According to HSE06 hybrid DFT, GaI2 (space group C2) has a ΔEf of -0.62 eV atom⁻¹. At the HSE06 hybrid DFT level, Hf substituting for La (site 2 of 2) in La6P5S (space group C2/m) (1 in 18) (remark: doubtful) shows a DOS near EF (about ±0.4 eV) of 0.199 states/eV per atom. At the r2SCAN meta-GGA level, the neutral v_Ge defect (site 2 of 5) in Ge5Si11 (space group Cm, monoclinic) (cell size N_atoms = 32) shows a mean radial shift ⟨Δr⟩ of the defect's first neighbours (negative if inward) of -0.078 Å and a max. displacement of host atoms of 0.292 Å. At the MS-B86bl level, the Li_Si defect in hexagonal diamond silicon (1 out of 48) (remark: doubtful: the moment doesn't fit the electron count, so bands are partly filled on this k-mesh) shows a total magnetic moment per cell of 1.501 Bohr magnetons and a largest atomic spin magnetic moment of 0.115 Bohr magnetons. At the r2SCAN meta-GGA level, Y6Ga6Se2S (space group C2/m) shows a density of 5.766 g/cm³, an average nearest-neighbor distance ⟨dNN⟩ of 2.709 Å, a lattice parameter a of 7.094 Å, a cell length b of 12.28 Å, a cell length c of 7.912 Å and an angle between the a and c axes of the conventional cell of 107.4 °. According to HSE06 hybrid DFT, Ga3AsSb2 (space group Pmm2, orthorhombic) has a computed widest DOS gap near the Fermi level EF of 0.607 eV and a computed occupied-unoccupied gap of 0.607 eV. At the HSE06 hybrid DFT level, the (110) face of alpha-lithium magnesium nitride (space group F-43m, cubic) (film 3.5 angstroms in thickness) shows a CBM depth below vacuum of 1.90 eV. At the TM level, the O_C defect (site 3 of 7) in V2Ta3Nb2C7 (space group R3m, rhombohedral) (O doping level: 4.76%) shows a DOS near EF (about ±0.4 eV) of 0.381 states/eV per atom.